First-principles data

compound & space group & case & theory & remark & result \\
\hline
hexagonal Mg15Sb (magnesium antimonide) & #187 & neutral missing magnesium atom (site 2 of 5), in the antimony-rich limit, using a cell of 48 atoms & HSE & doubtful: it includes the strain energy of another functional's geometry & defect formation energy 0.89 eV \\
monoclinic Sn2Ge3C & #8 & - & PET-MAD-S 1.6 (machine-learned potential) & - & volume 22.1 Å³/atom \\
tetragonal CaZn4Si3 (calcium zinc silicide) & #123 & arsenic replacing silicon (5-fold site), 8.33% As-doped & LDA & - & density of states within about 0.4 eV of the Fermi level 0.202 states/eV per atom \\
LaCu2P2 & I4/mmm & - & r²SCAN & - & lattice constant a 3.900 Å; lattice constant c 11.22 Å; density 6.384 g/cm³; mean distance to the nearest neighbour 2.508 Å; shortest distance between two atoms 2.352 Å \\